Simulation summary

O1 Se1 Sr1 Zn1 in P63mc, hexagonal; Meep, on r2SCAN with the gap of HSE06; WGP extinction ratio at 193 nm: 36.3 dB; TM transmittance of the wire-grid polarizer at 193 nm: 24 %
O5 Sb2 Si1 in Cmc21, orthorhombic; Meep, on r2SCAN+rVV10 with the gap of HSE06; WGP extinction ratio at 193 nm: 35.6 dB; TM transmittance of the wire-grid polarizer at 193 nm: 27 %
SrGa2O4 in P21/c; Meep, on r2SCAN with the gap of HSE06; WGP extinction ratio at 193 nm: 6.9 dB; TM transmittance of the wire-grid polarizer at 193 nm: 64 %
C3 Cl2 Hf4 in P-3m1, trigonal; Meep, on r2SCAN+D4; WGP extinction ratio at 193 nm: 37.2 dB; TM transmittance of the wire-grid polarizer at 193 nm: 28 %
Ni1 O6 V2 in C2/m, monoclinic; Meep, on r2SCAN+U with the gap of HSE06; WGP extinction ratio at 193 nm: 61.3 dB; TM transmittance of the wire-grid polarizer at 193 nm: 28 %
Bi2 O4 Pd1 in P4/ncc, tetragonal, gap: HSE06, wavelength: 193, period: 100, width: 30, height: 150; Meep, on PBEsol with the gap of HSE06; WGP extinction ratio at 193 nm: 32.6 dB; TM transmittance of the wire-grid polarizer at 193 nm: 23 %
Ag1 Ba6 Li2 N12 Re3 in P21/m, monoclinic, gap: own, wavelength: 193, period: 100, width: 30, height: 150; Meep, on r2SCAN with the gap of VASP's r2SCAN; WGP extinction ratio at 193 nm: 46.5 dB; TM transmittance of the wire-grid polarizer at 193 nm: 28 %
ReB3 in P-6m2, gap: HSE06, wavelength: 193, period: 100, width: 30, height: 150; Meep, on PBEsol; WGP extinction ratio at 193 nm: 31.4 dB; TM transmittance of the wire-grid polarizer at 193 nm: 26 %
Mo1 Pd3 Pt3 in P63/m, hexagonal; Meep, on r2SCAN; WGP extinction ratio at 193 nm: 11.7 dB; TM transmittance of the wire-grid polarizer at 193 nm: 26 %
ZnSn2Cl6 in P-1; Meep, on r2SCAN with the gap of HSE06; WGP extinction ratio at 193 nm: 27.0 dB; TM transmittance of the wire-grid polarizer at 193 nm: 28 %
As1 P1 in R3m, rhombohedral; Meep, on r2SCAN; WGP extinction ratio at 193 nm: 17.5 dB; TM transmittance of the wire-grid polarizer at 193 nm: 37 %
Mn1 Ni2 S3 in P63/mmc, hexagonal, gap: HSE06, wavelength: 193, period: 100, width: 30, height: 150; an index that was given by hand (remark: with an index that was given by hand); WGP extinction ratio at 193 nm: 48.3 dB; TM transmittance of the wire-grid polarizer at 193 nm: 27 %; film refractive index at 193 nm: 2.23; film extinction coefficient at 193 nm: 1.21